Y2TiO5 (space group Cmc21) / HSE06 / calculated lowest direct bandgap: 5.13 eV
Na₃Cd₂Cl₇ (space group Cmc2₁) / HSE06 / calculated lowest direct bandgap: 4.56 eV / calculated E_g (with SOC): 4.55 eV
TiO(SO₄) (space group Pnma) / HSE06 / calculated lowest direct bandgap: 3.77 eV / ρ_calc: 2.78 g/cm^3 / decomposition energy (negative if stable): -44 meV per atom [lab value: TiO(SO4) (phase not stated): density 2.96 g/cm³]
ZnGeO₃ ilmenite / HSE06 / calculated lowest direct bandgap: 4.61 eV
MgHg₂Se₂S (space group Cmc2₁) / HSE06 / calculated lowest direct bandgap: 1.28 eV
ordered Sn₀.₅Ge₀.₅O₂ (space group P2/c) / HSE06 / calculated lowest direct bandgap: 3.62 eV
MgCoTi(PO4)3 (space group R3c) / r2SCAN+U / calculated lowest direct bandgap: 1.68 eV
lisiguangite (BiCuPtS₃) / HSE06 / calculated lowest direct bandgap: 1.33 eV
Cu₂ZnO₄ (space group I4₁/amd) / HSE06 / calculated lowest direct bandgap: 2.40 eV
GaS2 (space group P-1) / HSE06 / calculated lowest direct bandgap: 2.19 eV
Cd4ZnSe5 (space group R3m) / HSE06 / calculated lowest direct bandgap: 1.54 eV
Cs₃LaBi₂O₆ (space group P3̄m1) / HSE06 / calculated lowest direct bandgap: 4.07 eV